crystal & symmetry & system & method & remark & result & experiment \\
\hline
pyrite-type Bi$_{2}$Pt & - & substitutional Zn impurity at the Pt site (Zn$_\text{Pt}$), 25% Zn & PW91 & - & density of states within about 0.4 eV of the Fermi level 0.510 states/eV per atom & - \\
Zn2HfSnO6 & R3 & - & DFT (PBE) & - & lattice constant a 5.340 Å; lattice constant c 14.41 Å & - \\
NbTa$_{2}$Ge$_{4}$Si$_{2}$ & - & (001)-oriented film, about 13 Å thick (on the ordered crystal's own axes), with V for the outermost Ge & DFT (PBEsol) & - & net moment 0.16 μB/atom & - \\
Ti2NbMoN4 & P-3m1 & neutral Mo vacancy, 32-atom cell & DFT (PBEsol) & - & density of states within about 0.4 eV of the Fermi level 0.613 states/eV per atom & - \\
Co-Ga compound CoGa$_{3}$ & P4$_{2}$/mnm, no. 136 & (1 0 0) surface, 6.3 Å film & DFT-LDA & - & work function 4.41 eV & - \\
bismuth niobium vanadium oxide (Bi$_{2}$NbVO$_{8}$) & I$\bar{4}$m2, no. 119 & - & DFT (PBEsol) & - & hole mass (harmonic mean over directions) 0.690 m_e; shear modulus (Hill average) 34.15 GPa; Young's modulus (Hill average) 93.72 GPa; highest zone-centre vibration of the computed cell 870.1 cm⁻¹; energy of mixing from BiVO4 and BiNbO4 in the I41/amd structure 1.987 meV/atom; Poisson's ratio (Hill average) 0.372 & - \\
praseodymium copper oxide (PrCuO$_{2}$) & R$\bar{3}$m, no. 166 & (11$\bar{2}$0) surface, 3.7 Å film & MACE-MPA-0 (machine-learned potential) & - & surface energy 0.71 J/m2 & - \\
Mg$_{6}$P$_{2}$SbAs & C2/m, no. 12 & - & PBE+D3(BJ) & doubtful: the cell and its end members may not have kept one structure & energy of mixing from Mg3PAs and Mg3PSb in the Cmme structure 3.444 meV/atom & - \\
W$_{3}$GeSi$_{5}$ & Fmm2, no. 42 & - & r²SCAN+rVV10 & - & density of states within about 0.2 eV of the Fermi level 0.076 states/eV per atom & - \\
magnesium zinc oxide (MgZnO$_{2}$) & P$\bar{4}$m2, no. 115 & - & DFT-LDA & - & shear modulus (Hill average) 43.71 GPa; Young's modulus (Hill average) 119.2 GPa; energy of mixing from ZnO and MgO in the F-43m structure -13.91 meV/atom & - \\
AlSb & - & (110) film, about 13 Å thick & DFT (PBEsol) & - & lattice constant a 4.361 Å; lattice constant b 6.168 Å; mean distance to the nearest neighbour 2.661 Å; height between the outermost atoms 11.46 Å & - \\
Cu(1 1 0) slab & - & 11.3 Å film & DFT-LDA & - & work function 4.74 eV & work function = 4.5 eV (single crystal, (110) face, angle-resolved photoemission) \\
La$_{2}$C$_{2}$IBr & Cm, no. 8 & 2D sheet, 1 layer & PBE+D3(BJ) & - & cleavage energy 0.25 J/m2 & - \\
Ti$_{2}$HfN$_{2}$O(1 1 0) slab & I4mm, no. 107 & 8.7 Å film & DFT (PBE) & doubtful: it includes the strain energy of another functional's geometry & surface energy 1.10 J/m2 & - \\
Si3CGe2 & I-4m2 & neutral Ge vacancy, 30-atom cell, from the pure elements & vdW-DF-cx & doubtful: it includes the strain energy of another functional's geometry & defect formation energy -0.68 eV & - \\
α-Al$_{2}$ZnS$_{4}$ & - & - & DFT (PBE) & - & density 3.204 g/cm³; mean distance to the nearest neighbour 2.374 Å; lattice constant a 10.09 Å; mean distance from Al to its 6 nearest neighbours 2.428 Å & density = 3.25 g/cm³ (spinel, experimental density), a = 9.988 Å (spinel, low-temperature form) \\
wurtzite GaP(11$\bar{2}$0) slab & P6$_{3}$mc, no. 186 & 15.3 Å film & DFT (PBEsol) & - & ionization energy 5.27 eV & GaP (F-43m): ionisation energy = 6 eV (approximate) \\
FeCoB2 & Pmn21 & - & MACE-MPA-0 (machine-learned potential) & - & bulk modulus 261 GPa & - \\
PbSiGe2 & R3m & neutral Ge vacancy (next to 3 Pb and 1 Si), 28-atom cell & revPBE & - & density of states within about 0.4 eV of the Fermi level 0.245 states/eV per atom & - \\
γ-CuTi(1 0 0) slab & - & 4.6 Å film & DFT (PBE) & - & density of states at the Fermi level 0.909 states/eV per atom & - \\
ZnIn2Te3Se & Cm & - & PET-OMat-S (machine-learned potential) & - & shear modulus (Hill average) 14.61 GPa; Young's modulus (Hill average) 36.71 GPa; highest zone-centre vibration of the computed cell 182.2 cm⁻¹; energy of mixing from ZnIn2Se4 and ZnIn2Te4 in the I-42m structure 5.733 meV/atom; Poisson's ratio (Hill average) 0.256; longitudinal speed of sound in a polycrystal 2.894 km/s & - \\
Si$_{5}$C$_{3}$Ge$_{2}$ & R3m, no. 160 & - & GFN1-xTB (tight binding) & doubtful: it relaxed to a cell whose proportions differ from the given one's by over 8% & bulk modulus 124 GPa & - \\
GaAl2P2As & P3m1 & (11-20) surface, 7.8 Å film & DFT (PBEsol) & - & ionization energy 5.49 eV & - \\
Ge3Si5 & Cm & - & DFT (PBE) & - & lattice constant a 13.07 Å; lattice constant b 3.950 Å; lattice constant c 6.823 Å; β of the conventional cell 100.0 ° & - \\